Simulation summary

near-interface Si vacancy in HfO2/Si(001), in Si, 1.7 Å from interface 1 (upper Si(001) face in contact with HfO2), site coordinated by 4 Si by DFT-HSE06 (remark: one site in one model) → total spin magnetisation in charge state +2 0.00 μ_B, shortest Si–Si internuclear distance across the vacancy with defect charge q = +2 2.72 Å
underdense amorphous InGaZnO4 of density 5.24 g/cm³, Zn atom (bonded to 5 O; 3.82 Å from the defect) at an O vacancy holding one H (charge -1; as H on metal; the missing O was bonded to 2 In and 1 Ga; nearest metals In at 1.6 Å, In at 2.0 Å, In at 2.9 Å, In at 3.5 Å and Ga at 3.5 Å) by LAK on r²SCAN geometries (remark: such values missed their lab check; a learned potential made the glass; metals trap two of the electrons, and in HSE06 such forms are almost never as stable as charge +1) → ⁶⁷Zn NMR quadrupolar coupling parameter C_Q 8.9 MHz
bare Cu(111) versus amorphous SiO2 with 4.1 OH per nm², initial uptake of HfCl4 after the inhibitor pyridine (100 Pa; a layer with a one-molecule gap in each cell wherever it stays), precursor at 10 Pa by transition-state theory on r²SCAN+rVV10 (no better than guessing on published processes) (remark: this method missed its lab check on sticking probabilities; first steps on ideal surfaces, not a film's selectivity; one patch of a glass that a learned potential made; the limits are for a further step that takes 1 s or no time; the slab has a lower form; this approach missed its lab check on selectivity; uptake on Cu(111) is rough) → lower bound on the orders of magnitude by which uptake is faster on Cu(111) than on SiO2 at 150 °C -7.9, lower bound on the orders of magnitude by which uptake is faster on Cu(111) than on SiO2 at 250 °C -9.4, lower bound on the orders of magnitude by which uptake is faster on Cu(111) than on SiO2 at 350 °C -7.1, upper limit of log10 of the uptake rate on Cu(111) over that on SiO2 at 150 °C 0.0, upper limit of log10 of the uptake rate on Cu(111) over that on SiO2 at 250 °C 0.0, upper limit of log10 of the uptake rate on Cu(111) over that on SiO2 at 350 °C 0.0
O-site N in amorphous Ga-Zn mixed oxide ([Ga]:[Zn] = 2:1), for E_F at the conduction band minimum and ½N2 and ½O2 reservoirs, at the oxygen site formerly bound to gallium at 1.84, 1.86 and 1.89 Å by HISS (remark: a learned potential made the glass; not checked against measurements, and a related check on crystals missed; a single hole may be bound too weakly; one site in one model) → energy required to form the defect in charge state 0 4.61 eV
hydrogenated amorphous silicon carbonitride (SiCN:H) with 21% H (modelled as Si46N32C26H28), reaction Si-N + NH3 → Si-NH2 + H-N of one molecule with one Si-N bond, at one 1.84 Å bond picked for a low transition state, with the attacked Si bonded to 1 N and 3 C, and the leaving N to 3 Si at angles of 84° and 132° to the bond, with the molecule beside it, before it reacts by r²SCAN+rVV10 (remark: the glass is a bond-switching model) → attacked-Si Bader charge 2.80 e, q_Bader(leaving N) -2.23 e, Bader charge on the N atom of the molecule -1.42 e, partial charge (Bader) on the transferred H 0.44 e
clean Si(001)-(2×1) surface, band of the symmetric C-H stretch of CH3 bonded to Si (one mode per cell) at the reacting site after the step SiH3CH3(g) → SiH2CH3* + H* (at neighbouring atoms of two dimers in one row (bare Ge and bare Ge)), computational cell 2.4 nm² in area by DFT-PBEsol (remark: not checked against measurements; the product may have lower forms; rough, from few k-points) → integrated IR absorption intensity per cell, summed over both in-plane polarisations 0.1 km/mol
SnO2 (P42/mnm) heavily doped with Ta to 1.1×10²¹ cm⁻³ (4.17% substitution of Sn), periodic neutral impurities, r2SCAN lattice of the undoped host, spin-orbit coupling neglected by TASK on r²SCAN geometries (remark: the same calculation in HSE06 missed its lab check) → optical effective mass for E ∥ c (pure host, rigid bands, equal electron count) 0.366 m₀, free-carrier optical mass for light polarized perpendicular to c (rigid-band host, equal electron concentration) 0.442 m₀
Si-terminated C11b MoSi2(001) with a flat, clean surface, cut with its top layer 1.33 Å above the next (Si) layer, primitive surface cell by LAK + Boltzmann transport (remark: the same calculation in r2SCAN missed its lab check on pure metals) → degree of diffuse electron scattering, 1 - p (0 when purely specular) 0.002, slope of film resistivity versus inverse thickness per surface, thick-film limit 0.15 μΩ cm nm, diffuse scattering fraction 1 - p before relaxation (0 for specular scattering) 0.002, excess resistivity × film thickness per surface, thick-film limit, assuming completely diffuse surface scattering 67.60 μΩ cm nm
As substituting for one Si atom at a depth of 4.5 Å in Si-terminated IrSi(011), unit cell with b < a < c by r²SCAN+rVV10 on rescaled rev-vdW-DF2 geometries (remark: the same calculation in rev-vdW-DF2 missed its lab check on pure metals; a whole plane shifted sideways, so it may depend on the slab's size) → substitution energy of As for Si (As referenced to gas-phase AsH3 minus 3/2 H2, Si to solid Si) 0.31 eV
gas-phase reaction Ti(OMe)4 + HF → TiF(OMe)3 + MeOH by transition-state theory on ωB97M-V//PBE0-D3(BJ) (remark: not checked against measurements; the reactants first form a complex; the barrier from the reactants' complex may be much higher) → log10 of the pseudo-first-order rate constant in s⁻¹ at 100 Pa of co-reactant and 200 °C 5.1, log10 of the pseudo-first-order rate constant in s⁻¹ at 100 Pa of co-reactant and 300 °C 4.7, log10 of the pseudo-first-order rate constant in s⁻¹ at 100 Pa of co-reactant and 400 °C 4.4
vacant O site near the boundary between non-crystalline Al2O3 and non-crystalline In3GaZn2O8, a-In3GaZn2O8 side, 2.8 Å from interface 2, local coordination 1 Ga + 1 In + 1 Zn by DFT-r2SCAN (remark: one site in one model; includes a wider rearrangement of the stack; not converged with the cell's size; a lower structure may be missing; the same calculation in HSE06 missed its lab check) → U_eff (q = +1) -0.89 eV
amorphous In2O3, O atom (bonded to 3 In; 3.32 Å from the defect) at an O vacancy holding one H (charge -1; as H on metal; the missing O was bonded to 3 In; nearest metals In at 1.4 Å, In at 1.9 Å, In at 2.3 Å, In at 3.1 Å and In at 3.8 Å) by LAK on r²SCAN geometries (remark: such values missed their lab check; a learned potential made the glass; metals trap two of the electrons, and in HSE06 such forms are almost never as stable as charge +1) → oxygen-17 quadrupolar coupling C_Q 3.73 MHz
W (Im-3m), free-standing 0.67 nm thick (110) film, 3 atomic layers, with 7 F atoms/nm² adsorbed in an ordered layer on the top face by DFT-r2SCAN → separation of atomic planes 1 and 2 from the top after relaxation 2.191 Å, separation of atomic planes 2 and 3 from the top after relaxation 2.179 Å
single C adatom on uncoated TiC(100) by transition-state theory on rev-vdW-DF2 with r²SCAN+rVV10's prefactor (remark: the same calculation in r2SCAN+rVV10 missed its lab check on barriers) → jump rate per path along the easiest diffusion direction at 25 °C 3.8e-07 s⁻¹, jump rate per path along the easiest diffusion direction at 100 °C 0.0035 s⁻¹, jump rate per path along the easiest diffusion direction at 250 °C 130 s⁻¹, jump rate per path along the easiest diffusion direction at 400 °C 45000 s⁻¹
monoclinic HfZrO4 (Pc), Hf-site Co, net magnetization 4 μB (q = +1), 5 μB (q = 0), metastable geometry for q = +1 by HISS + one-dimensional multiphonon theory with HSE06 coupling (remark: the same atoms are lower as another defect; may be a broken-symmetry spin state; the carrier changes its orbital on the way; the host also self-traps holes; from an extrapolated curve; near or past the s-wave limit, so it only shows fast capture; such values missed their lab check badly, and real capture can be far faster) → direct multiphonon hole capture cross-section at 300 K, charge state 0 1.6e-14 cm²
Ga2O3 (amorphous), Ga atom (neighbours O at 1.85, 1.89, 1.91 and 2.28 Å; H at 1.59 Å; nearest metal Ga at 2.91 Å; 1.59 Å from the defect) at an O vacancy holding one H (charge +1; as H on metal; the missing O was bonded to 3 Ga; nearest metals Ga at 1.8 Å, Ga at 2.0 Å, Ga at 2.3 Å, Ga at 3.1 Å and Ga at 3.2 Å) by DFT-r2SCAN (remark: not checked against measurements; a learned potential made the glass; without the cell's charged background, about 0.2 eV higher per unit of positive charge; with the core hole its sign may differ) → initial-state Ga 1s core-level binding energy shift relative to the Ga average in the defect-free film -0.18 eV, defect-induced initial-state shift in the Ga 1s binding energy of the same atom -0.34 eV
one Au atom on free-standing monolayer 1T-HfS2 with one S vacancy in the upper face, where it lands from above, in a periodic sheet of 47 atoms by r²SCAN+rVV10 (remark: the spin state depends on the k-mesh) → top filled electronic level, measured from the vacuum level on the side where the atom sits -5.04 eV, lowest unoccupied eigenvalue aligned to the electrostatic vacuum potential on the atom's side -4.91 eV
α-Ti (P63/mmc), Zr on Ti's site by DFT-r2SCAN (remark: the same calculation in PBEsol missed its lab check) → lowest eigenvalue of the elastic dipole tensor (positive for lattice expansion) 4.3 eV, second-largest principal component of the elastic dipole tensor (positive if the defect expands the lattice) 4.6 eV, largest principal value of the elastic dipole tensor (positive for lattice expansion) 4.6 eV
4H-SiC, Si-site Mo, ground-state structure at each charge state q by DFT-HSE06 (remark: not checked against measurements) → Ω_rel at q = 0 7.3 Å^3, slope of the defect formation energy versus biaxial strain in the (001) plane (tensile positive) for charge state 0 -230 meV/%, ∂E_form/∂ε for [100] uniaxial loading with free lateral relaxation, tensile strain positive, charge 0 -91 meV/%
amorphous SiO2 with 4.1×10¹⁴ OH/cm², MoO2Cl2 adsorbed on a full inhibitor layer of 1,2,4-triazole (bound by triazole + OH* → C2H2N3* + H2O; 3.4 per nm²), less one molecule per cell,, 1.45 nm² of surface per supercell by transition-state theory on r²SCAN+rVV10 (remark: not checked against measurements; one patch of a glass that a learned potential made; the slab has a lower form; with estimated vibrations) → Arrhenius parameter E_a of molecular desorption at 400 °C 1.08 eV, log10 of the prefactor of molecular desorption in s⁻¹ at 400 °C 17.5, log10 of the rate coefficient for molecular desorption in s⁻¹ at 250 °C 7.1, log10 of the rate coefficient for molecular desorption in s⁻¹ at 400 °C 9.4, log10 of the rate coefficient for molecular desorption in s⁻¹ at 550 °C 10.9
monoclinic HfO2 (P2_1/c), O-site Br, at the O site with 3 Hf neighbors (average distance 2.08 Å), spin moment 0 μB in the +3 charge state and 1 μB in the +2 charge state by DFT-r2SCAN (remark: it has rearranged away from the named sites; one charge is never the lowest (negative U); this method missed its lab check) → transition level ε(3+/2+) measured from the VBM 0.33 eV, transition level ε(3+/2+) measured down from the CBM 4.26 eV
β-Si3N4(0001) with 6.0 OH and 6.0 NH per nm², ordered monolayer of the silanetriol C12H12O3Si (O-H* + R-Si(OH)3 → O-Si(OH)2R* + H2O, R = biphenyl-4-yl), 2 molecules per nm², 1 per cell by rev-vdW-DF2 (remark: this kind of calculation missed its lab check; such tilts were far too large; the silanes aren't cross-linked) → cant angle of the chains from the surface normal 61 °
gaseous GaMe3(NMe3)⁺, doublet, cation of: trimethyl(trimethylamine)gallium by ωB97X-D3(BJ) → shortest Ga–C bond length (central atom to ligand) 1.949 Å, longest centre–ligand distance r_max(Ga–C) 2.423 Å, distance between Ga and N 2.065 Å, smallest angle between two Ga–C bonds at the same Ga atom 97 °, largest carbon–gallium–carbon bond angle 137 °, C-Ga-N bond angle (min.) 101 °
amorphous Zn2SiO4, reaction Si-O + HF → Si-F + H-O of one molecule with one Si-O bond, at one 1.6 Å bond picked for a low transition state, with the attacked Si bonded to 4 O, and the leaving O to 1 Si and 1 Zn at an angle of 109° to the bond by PBE0-D3(BJ) on r²SCAN+rVV10 geometries (remark: a learned potential made the glass; the molecule is no longer intact at the start) → computed Γ–Γ gap of the periodic cell at the reactant-complex geometry 4.93 eV
hexagonal Zr5Sn3N (P6_3/mcm), r2SCAN-optimized geometry by r²SCAN + SOC + Boltzmann transport with a constant mean free path (remark: not checked against measurements) → [ρ(B) − ρ(0)]/ρ(0) (orbital, B ⊥ J, mean of three axes, Bλ = 100 T nm) 4.3 %, [ρ(B) − ρ(0)]/ρ(0) (orbital, B ⊥ J, mean of three axes, Bλ = 1000 T nm) 110 %, orbital contribution to the longitudinal magnetoresistance at Bλ = 100 T nm, averaged over x, y and z 1.6 %, orbital contribution to the longitudinal magnetoresistance at Bλ = 1000 T nm, averaged over x, y and z 22 %
the reaction cyclo[CH(SiI3)CHCHCHCH]* → (Cp)* + SiI3* on Ni-terminated δ-Ni2Si(100) (axes b < a < c) by optB88-vdW//rev-vdW-DF2 (remark: the same calculation in rev-vdW-DF2 missed its lab check) → barrier height from the adsorbed reactant to the transition state 0.58 eV, E_TS relative to the gas-phase reactant -2.05 eV
SiHCl* dissociation to SiH* + Cl* at the (111) surface of rhodium by r²SCAN+rVV10//rev-vdW-DF2 (remark: the same calculation in rev-vdW-DF2 missed its lab check; the slab's lower magnetic state isn't used) → barrier height from the adsorbed reactant to the transition state 0.11 eV
p(2×2)-O/Ir(111) (0.25 ML, fcc hollow), Si atom (in Cl3Si; bonded to 3 Cl, and to O of the surface) of reacted Si2Cl6 (split into Cl2Si (on Ir and O), Cl3OSi (with O from the slab, on Ir) and Cl (on Ir)), at a coverage of 0.98/nm² by r²SCAN ΔSCF on r²SCAN+rVV10 geometries (remark: its lab check passed, but had no case like this; other products may be lower) → Fermi-referenced Si 2p3/2 XPS binding energy calibrated to a single measured peak 103.10 eV
HBr adsorbed on Si-terminated Mo3Si(110) by detailed balance with unit sticking on optB88-vdW//rev-vdW-DF2 (remark: the same calculation in rev-vdW-DF2 missed its lab check on binding energies; some starts fell apart, so it may be short-lived) → log10 of the rate constant for desorption in s⁻¹ at 200 °C 11.1, log10 of the rate constant for desorption in s⁻¹ at 300 °C 11.6, log10 of the rate constant for desorption in s⁻¹ at 400 °C 12.0
orthorhombic ZrSi2 (Cmcm), H interstitial, preferred site, H chemical potential from H2(g) by PBEsol on rescaled r²SCAN geometries (remark: not checked against measurements) → heat of solution without zero-point correction 0.86 eV, ΔE_sol (with r2SCAN ZPE correction) 0.92 eV
gas-phase dissociative ionization e⁻ + AlCl2(OiPr) → AlCl2 + OiPr⁺ (rearranged) + 2 e⁻ by B2GP-PLYP-D3(BJ)//ωB97X-D3(BJ) (remark: not checked against measurements) → thermochemical reaction threshold ΔE(0 K) 10.53 eV
perovskite-structured SrSnO3, (111) film at 0% biaxial strain, space group Pnma, pseudocubic axes a ≤ b ≤ c, single domain at 0 K and fixed strain by DFT (LDA) (remark: not checked against measurements) → minimum principal static relative permittivity 14.9, intermediate principal static dielectric constant 16.6, maximum principal static relative permittivity 16.9